- orthorhombic Pt3Cu (110) (Pmmm, no. 47), thickness t = 9.0 Å: GGA-PBE mean density of states in a window of roughly ±0.2 eV centred on E_F 1.302 states/eV per atom
- orthorhombic W2Mo (Cmme, no. 67): DFT-LDA mean density of states in a window of roughly ±0.2 eV centred on E_F 0.537 states/eV per atom
- orthorhombic PtPdGeSi (010) (Pmc21, no. 26), thickness t = 18.5 Å: r²SCAN mean density of states in a window of roughly ±0.2 eV centred on E_F 0.382 states/eV per atom
- tetragonal ThBi2 (P4/nmm, no. 129): r²SCAN (remark: doubtful) mean density of states in a window of roughly ±0.2 eV centred on E_F 0.382 states/eV per atom
- rock-salt lanthanum monoselenide (Fm-3m, no. 225): PBE+SOC mean density of states in a window of roughly ±0.2 eV centred on E_F 0.640 states/eV per atom, avg. Fermi velocity v_F 6.418 10⁵ m/s
- monoclinic TiPdSi2 (P21/m, no. 11): GGA-PBE mean density of states in a window of roughly ±0.2 eV centred on E_F 0.331 states/eV per atom
- orthorhombic Pd2Ni3 (Immm, no. 71): GGA-PBE mean density of states in a window of roughly ±0.2 eV centred on E_F 1.644 states/eV per atom, spin polarization near the Fermi level -80.52 %, maximum local spin moment 0.827 μ_B
- monoclinic Co2Pt3Ni (100) (C2/m, no. 12), thickness t = 19.6 Å: GGA-PBEsol mean density of states in a window of roughly ±0.2 eV centred on E_F 1.210 states/eV per atom, spin polarization near the Fermi level -64.31 %, maximum local spin moment 1.962 μ_B
- WMo2 (Fmmm), (100) surface, 4.7 Å film: GGA-PBE mean density of states in a window of roughly ±0.2 eV centred on E_F 1.450 states/eV per atom
- hexagonal ScCd3 (0001) (P63/mmc, no. 194), thickness t = 4.8 Å: r²SCAN mean density of states in a window of roughly ±0.2 eV centred on E_F 1.106 states/eV per atom
- orthorhombic Ta2NbCN2 (Amm2, no. 38): BLYP mean density of states in a window of roughly ±0.2 eV centred on E_F 0.235 states/eV per atom
- YNi2B2C (I4/mmm), (100) surface, 7.1 Å film: GGA-PBE mean density of states in a window of roughly ±0.2 eV centred on E_F 0.510 states/eV per atom
- Ni2Ge (P63/mmc), (11-20) surface, 7.9 Å film: GGA-PBEsol mean density of states in a window of roughly ±0.2 eV centred on E_F 0.674 states/eV per atom
- orthorhombic VPtNi (010) (Imm2, no. 44), thickness t = 3.7 Å: GGA-PBE mean density of states in a window of roughly ±0.2 eV centred on E_F 2.140 states/eV per atom
- HfWN2 (P-6m2): DFT-LDA mean density of states in a window of roughly ±0.2 eV centred on E_F 0.181 states/eV per atom, avg. Fermi velocity v_F 2.850 10⁵ m/s, Hill-averaged shear modulus G_H 217.5 GPa, Young's modulus (Voigt–Reuss–Hill average) 537.5 GPa, elastic stiffness constant C11 626.1 GPa, elastic stiffness constant C12 203.7 GPa
- hexagonal ScHfSi (10-10) (P63/mmc, no. 194), thickness t = 8.1 Å: GGA-PBEsol mean density of states in a window of roughly ±0.2 eV centred on E_F 1.067 states/eV per atom